Formula	System	Theory	Remark	Result
an O vacancy with added 2 H near the interface of amorphous HfO2 on amorphous InGaZn4O7	0.9 Å into the amorphous InGaZn4O7 from interface 2	HISS	one site in one model; a nearby site is lower; a lower state of another sort isn't counted; a lower structure may be missing; the passivant doesn't stay bonded at the defect; not checked against measurements	binding energy of 2 H relative to free atoms (positive = bound), with the Fermi level at the valence band maximum of amorphous InGaZn4O7 11.57 eV; E_B (positive = exothermic binding) from 2 atomic H, midgap E_F in a-InGaZn4O7 8.18 eV
beta-Si3N4	Er substituting for Si (Er_Si), charge -1, no free-carrier scattering, 1e20 defects/cm³, averaged over directions	HSE06 (partly with r²SCAN force constants) + T-matrix and Boltzmann transport	the same calculation in r2SCAN missed its lab check on dopants that give free carriers; the defect's scattering is probably a little low; this method makes the pure crystal's conductivity far too high; a defect's relative effect may be much too large	lattice thermal conductivity suppression (1 − κ_L/κ_L,0) at 300 K 76 %
a parallel bilayer of WS2 sliding from AbA BcB to AbA CaC stacking	sites lettered from the bottom, anions in capitals	rev-vdW-DF2	not checked against measurements	cell parameter a (kept at the isolated-layer value) 3.170 angstrom; change in the electrostatic potential step (top vacuum minus bottom vacuum) 122.4 mV; switchable vertical polarization in 2D (half the absolute difference in areal dipole density between the two states) 0.542 pC/m; 2D elastic stiffness constant C11 of the monolayer 150.3 N/m; 2D elastic stiffness constant C12 of the monolayer 31.2 N/m
amorphous InGaZnO4 (a-InGaZnO4)	O atom (neighbours Ga at 1.98 Å (which has 4 O), In at 2.13 Å (5 O), Zn at 2.16 Å (5 O), In at 2.20 Å (5 O); 2.27 Å from the defect) at an O vacancy (charge +2; the missing O was bonded to 1 In, 2 Ga and 1 Zn; nearest metals Ga at 2.3 Å, In at 2.4 Å, Ga at 2.5 Å, Ga at 2.8 Å and Zn at 2.9 Å)	LAK with a full core hole on r²SCAN geometries	such values missed their lab check; a learned potential made the glass	O K-edge absorption onset shift relative to the same atom without the defect 0.03 eV; shift in the center of gravity of the O K-edge absorption relative to the same atom without the defect 0.62 eV
gaseous WF5(SH)	name: pentafluoro(sulfanyl)tungsten	ωB97M-V without VV10//ωB97X-D3(BJ)	-	dipole moment 1.94 D
zincblende GaAs	interstitial Cr (Cr_i)	HSE06	this charge state isn't settled	d_min(Cr–As), q = +1 2.54 angstrom
C–Fe pair (neutral atoms, isolated)	lowest electronic state found, head-on collision, by centre-of-mass energy	scalar-relativistic Hartree-Fock	not checked against measurements	minimum approach distance at an energy of 3000 eV 0.2077 angstrom
monolayer 1T-ZrSe2 (free-standing) containing O2_Se	-	HSE06	the same atoms are lower as another defect; such sites, shapes and spins missed their lab check	μ_spin, net, at charge +2 0.0 μB; μ_spin, net, at charge 0 0.0 μB; μ_spin, net, at charge -2 0.0 μB